Simulation summary

- OH-covered m-HfO$_2$(001) with 7.6 nm⁻² bridge-bonded OH, after one-for-one Cl-for-OH exchange of 5.7 OH nm⁻², reaction OH(surface) + HCl(g) → Cl(surface) + H2O(g), 1.05 nm² cell: r2SCAN+rVV10 (remark: not checked against measurements) mean reaction energy (from zero up to this coverage) 0.08 eV, mean reaction energy (from 3.8 per nm² up to this coverage) 0.20 eV
- amorphous Al2O3 with 7.2 OH per nm², surface O atom (bonded to H and Al, and to Si of the adsorbate; 0.1 Å below the adsorbate-free surface's top heavy atom) beside intact adsorbed SiMeCl3, coverage 0.90 per nm²: PBEsol ΔSCF on r2SCAN+rVV10 geometries (remark: its lab check passed, but had no case like this; one small patch, and a learned potential made the glass; the surface is metastable, as it has a lower form; at best metastable, as a reacted form is lower; a bond of the surface opens) core-level O 1s binding energy (from the vacuum level of the adsorbate-free surface, calibrated to one measured line) 538.40 eV, core-level O 1s binding-energy shift (relative to the substrate's own line) 2.36 eV